Mg4CdSe5 [I-4], temperature: 300, mass of: Mg, mass: 112.4; Boltzmann equation in r²SCAN+rVV10, with Mg's mass set to 112.4; r2SCAN Boltzmann-transport lattice thermal conductivity κ_lat at 300 K, averaged over x, y and z, with the mass of one element artificially changed 10.12 W/mK; maximum directional κ_L at 300 K from the r2SCAN phonon Boltzmann transport equation with one element's mass modified 10.48 W/mK; smallest principal component of the lattice thermal conductivity tensor at 300 K from the Boltzmann transport equation with r²SCAN and a modified mass for one element 9.40 W/mK; lattice thermal conductivity anisotropy κ_max/κ_min at 300 K with one element's mass changed (BTE, r2SCAN) 1.11; direction-averaged κ_L at 300 K without isotope scattering (r2SCAN phonon BTE, modified atomic mass for one element) 10.50 W/mK; average frequency-normalised phonon broadening at 300 K from Boltzmann transport in r2SCAN with a modified mass for one element 1.58 %
chalcopyrite MgSnAs₂ [I4̄2d], temperature: 300, mass of: Mg, mass: 9.0; Boltzmann equation in r²SCAN, with Mg's mass set to 9; r2SCAN Boltzmann-transport lattice thermal conductivity κ_lat at 300 K, averaged over x, y and z, with the mass of one element artificially changed 14.07 W/mK; maximum directional κ_L at 300 K from the r2SCAN phonon Boltzmann transport equation with one element's mass modified 14.49 W/mK; smallest principal component of the lattice thermal conductivity tensor at 300 K from the Boltzmann transport equation with r²SCAN and a modified mass for one element 13.86 W/mK; lattice thermal conductivity anisotropy κ_max/κ_min at 300 K with one element's mass changed (BTE, r2SCAN) 1.04; direction-averaged κ_L at 300 K without isotope scattering (r2SCAN phonon BTE, modified atomic mass for one element) 14.46 W/mK; average frequency-normalised phonon broadening at 300 K from Boltzmann transport in r2SCAN with a modified mass for one element 0.50 %
BaSr3O4 [Cmmm], temperature: 300, mass of: Ba, mass: 87.6; Boltzmann equation in r²SCAN, with Ba's mass set to 87.6; r2SCAN Boltzmann-transport lattice thermal conductivity κ_lat at 300 K, averaged over x, y and z, with the mass of one element artificially changed 4.79 W/mK; maximum directional κ_L at 300 K from the r2SCAN phonon Boltzmann transport equation with one element's mass modified 5.01 W/mK; smallest principal component of the lattice thermal conductivity tensor at 300 K from the Boltzmann transport equation with r²SCAN and a modified mass for one element 4.52 W/mK; lattice thermal conductivity anisotropy κ_max/κ_min at 300 K with one element's mass changed (BTE, r2SCAN) 1.11; direction-averaged κ_L at 300 K without isotope scattering (r2SCAN phonon BTE, modified atomic mass for one element) 4.80 W/mK; average frequency-normalised phonon broadening at 300 K from Boltzmann transport in r2SCAN with a modified mass for one element 4.40 %
Ag₂CrO₂ [P3̄m1], temperature: 300, mass of: Ag, mass: 300.0; Boltzmann equation in r²SCAN, with Ag's mass set to 300 (remark: without scattering by electrons or spins; metallic, and in good metals electrons carry most of the heat; the lattice part leaves out scattering by electrons, so may be too high); r2SCAN Boltzmann-transport lattice thermal conductivity κ_lat at 300 K, averaged over x, y and z, with the mass of one element artificially changed 15.05 W/mK; maximum directional κ_L at 300 K from the r2SCAN phonon Boltzmann transport equation with one element's mass modified 21.54 W/mK; smallest principal component of the lattice thermal conductivity tensor at 300 K from the Boltzmann transport equation with r²SCAN and a modified mass for one element 2.06 W/mK; lattice thermal conductivity anisotropy κ_max/κ_min at 300 K with one element's mass changed (BTE, r2SCAN) 10.44; direction-averaged κ_L at 300 K without isotope scattering (r2SCAN phonon BTE, modified atomic mass for one element) 15.29 W/mK; κ_L along a at 300 K (BTE, r2SCAN, one element's mass modified) 21.54 W/mK
MgCd₂Se₃ [Imm2], temperature: 300, mass of: Cd, mass: 200.6; Boltzmann equation in r²SCAN+rVV10, with Cd's mass set to 200.6; r2SCAN Boltzmann-transport lattice thermal conductivity κ_lat at 300 K, averaged over x, y and z, with the mass of one element artificially changed 4.04 W/mK; maximum directional κ_L at 300 K from the r2SCAN phonon Boltzmann transport equation with one element's mass modified 4.75 W/mK; smallest principal component of the lattice thermal conductivity tensor at 300 K from the Boltzmann transport equation with r²SCAN and a modified mass for one element 3.31 W/mK; lattice thermal conductivity anisotropy κ_max/κ_min at 300 K with one element's mass changed (BTE, r2SCAN) 1.43; direction-averaged κ_L at 300 K without isotope scattering (r2SCAN phonon BTE, modified atomic mass for one element) 4.12 W/mK; average frequency-normalised phonon broadening at 300 K from Boltzmann transport in r2SCAN with a modified mass for one element 1.82 %
Ca₄NiO₆ [R3̄c], temperature: 300, mass of: Ni, mass: 106.4; Boltzmann equation in r²SCAN, with Ni's mass set to 106.4; r2SCAN Boltzmann-transport lattice thermal conductivity κ_lat at 300 K, averaged over x, y and z, with the mass of one element artificially changed 5.03 W/mK; maximum directional κ_L at 300 K from the r2SCAN phonon Boltzmann transport equation with one element's mass modified 5.65 W/mK; smallest principal component of the lattice thermal conductivity tensor at 300 K from the Boltzmann transport equation with r²SCAN and a modified mass for one element 4.71 W/mK; lattice thermal conductivity anisotropy κ_max/κ_min at 300 K with one element's mass changed (BTE, r2SCAN) 1.20; direction-averaged κ_L at 300 K without isotope scattering (r2SCAN phonon BTE, modified atomic mass for one element) 5.07 W/mK; average frequency-normalised phonon broadening at 300 K from Boltzmann transport in r2SCAN with a modified mass for one element 1.61 %
Sr₃GeN₃ [R3̄], temperature: 300, mass of: N, mass: 30.6; Boltzmann equation in r²SCAN, with N's mass set to 30.6; r2SCAN Boltzmann-transport lattice thermal conductivity κ_lat at 300 K, averaged over x, y and z, with the mass of one element artificially changed 3.73 W/mK; maximum directional κ_L at 300 K from the r2SCAN phonon Boltzmann transport equation with one element's mass modified 3.85 W/mK; smallest principal component of the lattice thermal conductivity tensor at 300 K from the Boltzmann transport equation with r²SCAN and a modified mass for one element 3.51 W/mK; lattice thermal conductivity anisotropy κ_max/κ_min at 300 K with one element's mass changed (BTE, r2SCAN) 1.10; direction-averaged κ_L at 300 K without isotope scattering (r2SCAN phonon BTE, modified atomic mass for one element) 3.75 W/mK; average frequency-normalised phonon broadening at 300 K from Boltzmann transport in r2SCAN with a modified mass for one element 1.85 %
kyawthuite (BiSbO4) [C2/c], temperature: 300, mass of: Bi, mass: 121.8; Boltzmann equation in r²SCAN, with Bi's mass set to 121.8; r2SCAN Boltzmann-transport lattice thermal conductivity κ_lat at 300 K, averaged over x, y and z, with the mass of one element artificially changed 8.60 W/mK; maximum directional κ_L at 300 K from the r2SCAN phonon Boltzmann transport equation with one element's mass modified 11.64 W/mK; smallest principal component of the lattice thermal conductivity tensor at 300 K from the Boltzmann transport equation with r²SCAN and a modified mass for one element 6.45 W/mK; lattice thermal conductivity anisotropy κ_max/κ_min at 300 K with one element's mass changed (BTE, r2SCAN) 1.80; direction-averaged κ_L at 300 K without isotope scattering (r2SCAN phonon BTE, modified atomic mass for one element) 8.61 W/mK; average frequency-normalised phonon broadening at 300 K from Boltzmann transport in r2SCAN with a modified mass for one element 1.42 %